DFT results

CoNiGa2 (P4/mmm) was studied in DFT (r2SCAN), where its wavelength (dip in reflectance) equals 560 nm and its reflectance (dip in reflectance) equals 38 %.
Within r2SCAN+rVV10, CaYAgTe3 (Pnma) is found to have an energy above hull of 1 meV/atom, a cohesive energy of 4.24 eV/atom, a density of 5.80 g/cm³ and a formation energy with spin-orbit coupling of -1.355 eV/atom.
the Cs-K-Ag-Bi compound Cs3K2AgBi2 (R-3m) was studied in r2SCAN shifted to the HSE06 gap+SOC, where its refractive index at long wavelengths equals 2.81, its electronic permittivity equals 7.90, its refractive index at 589 nm equals 3.38, its birefringence at long wavelengths equals 0.440, its birefringence at 589 nm equals 0.674 and its onset of direct absorption at 1 per μm equals 1.18 eV.
the Ba-Zn-In-Al compound Ba2ZnIn4Al3 (P-4m2) was studied in DFT (r2SCAN), where its volume equals 26.4 Å³/atom.